Calculated properties

1. freestanding Hf0.5Zr0.5O2 membrane with (011) faces and 8 cation layers, derived from the polar oIII polymorph (Pca2_1), polar axis c, Hf and Zr in alternate planes, at +1.5% biaxial strain, bare, faces named by its polarization as cut: one-shot HSE06 on r2SCAN+rVV10 orbitals and geometries (remark: not checked against measurements; the film left that phase as it relaxed, and what it became depends on the search; the k-mesh can miss a band edge) ionisation energy (polarization's positive face) 7.02 eV, ionisation energy (polarization's negative face) 7.01 eV, electron affinity (polarization's positive face) 1.56 eV, electron affinity (polarization's negative face) 1.56 eV, calculated band gap (counting any surface states) 5.45 eV
2. antipolar o-HfO2 (010) film (Pbca, freestanding, 6 cation layers thick), lattice allowed to relax in the film plane, areas evaluated as cut, nothing adsorbed, axes of the 10.0 × 5.2 × 5.0 Å cell: one-shot HSE06 on r2SCAN+rVV10 orbitals and geometries (remark: not checked against measurements; the k-mesh can miss a band edge) ionisation energy (mean of both faces) 9.06 eV, electron affinity (mean of both faces) 3.81 eV, calculated band gap (counting any surface states) 5.25 eV
3. a free-standing (110) film of 8 cation layers cut from tetragonal (P42/nmc) ZrO2, indexed on a 3.6 × 3.6 × 5.2 Å cell, with 2 × (O replaced by 2 F) on each face per 26 Å² cell: one-shot HSE06 on r2SCAN+rVV10 orbitals and geometries (remark: this method missed its lab check; it may have no barrier to the lower form; only metastable; the k-mesh can miss a band edge) ionisation energy (from the bulk band edge, mean of both faces) 8.93 eV